compound  space group  case  method  remark  result
CsCuF3 (100)  P4/mbm  9.7 Å film  GGA-PBEsol  doubtful  E_vac − EF 5.75 eV
Ba2Sr8Mg (110)  C2/m  18.2 Å film  HSE  -  calculated E_gap 0.00 eV
MgScNO  P4/mmm  Cd substituting for Sc, 1 in 8  GGA-PBEsol  -  ΔE_sub 6.40 eV
cotunnite HfO2  Pnma  Sr substituting for Hf, 1 in 16  MS0  doubtful: it includes the strain energy of another functional's geometry  ΔE_sub 7.00 eV
LaIrNi2  R3m  iron on the iridium site (FeIr), 1 in 8  GGA-PBEsol  -  density of electronic states g(E) within roughly 0.4 eV on either side of the Fermi level 0.880 states/eV per atom; degree of spin polarisation around EF -3.69 %; net spin magnetisation per cell 2.525 μ_B; maximum atom-resolved spin moment 2.177 μ_B
AtCl3  Cmc2_1  -  r2SCAN+D3(BJ)  -  cell parameter a 6.628 Å; b lattice parameter 9.901 Å; lattice constant c 7.647 Å
CoNiGe2  Pmn21  -  r²SCAN  -  V/N 13.1 Å3/atom
Sr2Sb (100)  I4/mmm  4.9 Å film  WC  -  ionization energy 0.76 eV
Pt2Pd2Sn  C2/m  -  HSE  doubtful: it includes the strain energy of another functional's geometry  E_f -0.47 eV atom⁻¹
ScNi2Ga  Fm-3m  -  r²SCAN  -  calculated E_gap 0.00 eV
HfSn2PtSe8  Cm  -  rev-vdW-DF2  -  E_f -0.57 eV atom⁻¹
Al8As3Sb5  Pm  -  DD-RSH-CAM  -  calculated width of the largest electronic gap close to EF 1.420 eV; calculated gap between the highest occupied and lowest unoccupied levels 1.420 eV
Sn3GeSi10  Cm  neutral interstitial hydrogen (H_i), 42-atom cell, from the pure elements  HSE  doubtful: it includes the strain energy of another functional's geometry  energy of formation 0.96 eV
brownmillerite C2A  -  -  GGA-PBEsol  -  conduction-band effective mass 0.45 mₑ
LiTcF6  Fm-3m  neutral lithium-on-technetium antisite defect (LiTc), 32-atom cell, from the pure elements  r2SCAN+D3(BJ)-ATM  -  energy of formation 8.82 eV
FePt2 (001)  I4_1/amd  23.0 Å film  HISS  -  density of electronic states g(E) within roughly 0.2 eV on either side of the Fermi level 0.323 states/eV per atom; degree of spin polarisation around EF 7.24 %; maximum atom-resolved spin moment 3.670 μ_B
Sr2Cu7AgAs4  Pm  middle pair  HSE  -  density of electronic states g(E) within roughly 0.4 eV on either side of the Fermi level 0.150 states/eV per atom
NaGdSe2 (11-20)  R-3m  8.3 Å film  r²SCAN  -  magnetization M 1.75 μB per atom
SbSe2  C2/m  -  DFT-LDA  -  conduction-band effective mass 0.20 mₑ
Ta2RuAl3  P6_3/mmc  -  r²SCAN  -  cell parameter a 5.116 Å; lattice constant c 8.075 Å; crystal density 9.868 g/cm³; mean nearest-neighbour (NN) spacing 2.649 Å; min. internuclear distance 2.512 Å
Co2ZnGe  P4/mmm  -  GGA-PBEsol  -  calculated E_gap 0.00 eV
WIr  -  (110)-cut slab, about 8 Å thick ({100} on the underlying cubic axes), with Co for the outermost Ir  HSE12  -  magnetization M 0.36 μB per atom
Ti3Sb (101)  I4/mcm  7.0 Å film  HSE  doubtful: it includes the strain energy of another functional's geometry  γ_surf 1.64 J/m2
YSc2ZrSb2 (100)  I4mm  8.3 Å film  HSE  -  E_vac − EF 3.43 eV
Ti3NiS6 (11-20)  R-3  5.8 Å film  r²SCAN  -  ionization energy 5.25 eV
CaCrNiAs2  I-4m2  molybdenum on the chromium site (MoCr), 1 in 5  MACE-MPA-0 (machine-learned potential)  -  ΔE_sub 0.30 eV
Y3RhPd2InSn2 (110)  Amm2  7.1 Å film  HISS  -  E_vac − EF 3.51 eV
Sc2Ni5Cu5  Pmmm  -  DFT-LDA  -  density of electronic states g(E) within roughly 0.4 eV on either side of the Fermi level 0.718 states/eV per atom
UWB4  Cmmm  -  r²SCAN  doubtful  maximum atom-resolved spin moment 1.558 μ_B
α-TiPd (100)  -  6.8 Å film  HSE12s  -  density of electronic states g(E) within roughly 0.2 eV on either side of the Fermi level 0.983 states/eV per atom
Sr3MoO6  R-3  neutral native strontium interstitial (Sr_i), 40-atom cell  r²SCAN  -  net spin magnetisation per cell 2 μ_B; maximum atom-resolved spin moment 0.546 μ_B
La8AuZn2  P-1  neutral vacancy on the zinc sublattice (VZn), 33-atom cell  r²SCAN  -  density of electronic states g(E) within roughly 0.4 eV on either side of the Fermi level 1.147 states/eV per atom